| Compound | Symmetry | System | measured | Functional | Computed lowest direct bandgap [eV] |
|---|---|---|---|---|---|
| beta-tin nitride | P6$_{3}$/m | (0001) surface plane, 8.6 Å slab | bulk Sn3N4 (γ, spinel, Fd-3m): band gap = 1.6 eV (direct, approximate) | HSEsol | 0.952 |